[r2SCAN meta-GGA] VSi2 [P6222], S migration by the interstitial mechanism, on the way S takes a site of Si and pushes that atom out, at the highest saddle for diffusion within the (001) plane, S next to 2 V and 6 Si: shortest sulfur-vanadium distance = 2.10 Å, shortest sulfur-silicon distance = 2.13 Å, distance between the S atom and the closest V site of the perfect lattice = 1.66 Å, site-to-site distance d for the S jump = 0.63 Å